First-principles data

TbNi2Sb2 (P4/nmm, No. 129) by r²SCAN -> plasma frequency 3.84 eV, root mean square (RMS) electron velocity on the Fermi surface 5.38 ×10⁵ m/s, ρ0 × λ 19.2 ×10⁻¹⁶ Ω m², smallest intraband plasma frequency 3.36 eV, largest principal plasma frequency 4.05 eV, ρ0λ along the best axis 16.6 ×10⁻¹⁶ Ω m²
KBaLaBr6 (P-31c, No. 163) by r2SCAN+rVV10 -> volume 40.0 Å³ per atom
InSn2Se3 (I4/mmm) by r2SCAN+rVV10 -> average Bader charge of In 0.87 e, average Bader charge of Sn 0.92 e, average Bader charge of Se -0.90 e
LaPt2Zn5 (Immm, No. 71) by r²SCAN -> number of electrons in occupied 5d states per La atom 2.5, La 5d-band center vs. EF (occupied states) -2.48 eV, number of electrons in occupied 4f states per La atom 0.2, La 4f-band center vs. EF (occupied states) -1.94 eV, number of electrons in occupied 5d states per Pt atom 9.3, Pt 5d-band center vs. EF (occupied states) -3.48 eV
Pd8InSb2 (C2/m, No. 12) by r²SCAN -> absolute value of eQV_zz/h at the antimony nucleus 111 MHz, position of the highest-frequency peak in the antimony NQR spectrum 32.2 MHz
MgMnGa4Se8 (P-4, No. 81) by r2SCAN+rVV10 shifted to the HSE06 gap -> photon energy hν at the 1 per micron onset of direct absorption 2.91 eV, calculated onset–gap separation (E_onset − E_gap) 0.07 eV, photon energy hν at the 10 per micron onset of direct absorption 3.40 eV, α_direct at λ = 589 nm 0.00 per μm, ideal solar cell efficiency η (thickness L = 0.5 μm, direct absorption) 5.6 %
AgCdInCl6 (P-31c, No. 163) by r2SCAN+rVV10 -> silver electric field gradient (Vzz) -0.76 ×10²¹ V/m², EFG asymmetry (Ag) 0.00, cadmium electric field gradient (Vzz) 1.30 ×10²¹ V/m², EFG asymmetry (Cd) 0.00, indium electric field gradient (Vzz) 0.54 ×10²¹ V/m², EFG asymmetry (In) 0.00
Zr3Ru4In (R-3m, No. 166) by r²SCAN -> unscreened intraband plasma energy 3.98 eV, lowest of the three principal unscreened plasma energies 3.89 eV, position of the lowest plasmon resonance 13.39 eV, solar absorptivity of the opaque material 47 %, daylight transmission at 10 nm thickness 18 %, bandwidth of hyperbolic dispersion 0.00 eV
K5H4Cl (R-3m, No. 166) by r²SCAN -> electron DOS mass mde 1.8 mₑ, conduction band effective density of states Nc at 300 K 5.9e+19 per cm³, energy distance from the lowest conduction band to the next 0.40 eV, mh* 10 mₑ, valence band DOS mass 17 mₑ, NV (300 K) 1.7e+21 per cm³
rhodium oxyhydroxide (Pmn2_1, No. 31) by r²SCAN -> electron DOS mass mde 3.1 mₑ, conduction band effective density of states Nc at 300 K 1.4e+20 per cm³, energy distance from the lowest conduction band to the next 0.11 eV, mh* 2.4 mₑ, valence band DOS mass 8.6 mₑ, NV (300 K) 6.3e+20 per cm³
CaAg2V4O12 (P4/nbm, No. 125) by r2SCAN+SOC -> hole-band spin splitting 0.00 meV, valence-band spin-splitting coefficient α 0.00 eV Å, spin splitting of the conduction band 0.00 meV, conduction band spin splitting parameter αc 0.00 eV Å
antiperovskite K3OBr by HSE06 -> calculated bandgap 2.20 eV